Simulation summary

Formula, System, Functional, Remark, Result
clean Rh(111) single-crystal surface, "ordered monolayer of the amine C8H19N (R-NH2 → RNH2*, R = octyl), 4.02 molecules per nm², 1 per cell", BEEF-vdW on rev-vdW-DF2 geometries, this kind of calculation missed its lab check; such changes were mostly too negative, work function difference (coated minus uncoated) -2.80 eV
clean NiAl(110) surface, "ordered monolayer of the amine C12H27N (R-NH2 → RNH2*, R = dodecyl), 3.46 molecules per nm², 2 per cell", rev-vdW-DF2, this kind of calculation missed its lab check; such changes were mostly too negative, work function difference (coated minus uncoated) -2.50 eV
unpassivated (101̄0) face of wurtzite ZnO, "ordered monolayer of the carboxylic acid C11H5F17O2 (R-COOH → RCOO* + H*, R = 1H,1H,2H,2H-perfluorodecyl, H* on a surface anion), 2.39 molecules per nm², 2 per cell", r2SCAN+rVV10 on rev-vdW-DF2 geometries, this kind of calculation missed its lab check; such changes were mostly too negative, "change in work function after coating, taken as the vacuum-level step with band bending neglected 0.16 eV"
clean TiO₂ anatase (101), "ordered monolayer of the carboxylic acid C7HF5O2 (R-COOH → RCOO* + H*, R = pentafluorophenyl, H* on a surface anion), 2.07 molecules per nm², 2 per cell", rev-vdW-DF2, this kind of calculation missed its lab check; such changes were mostly too negative, "change in work function after coating, taken as the vacuum-level step with band bending neglected -0.58 eV"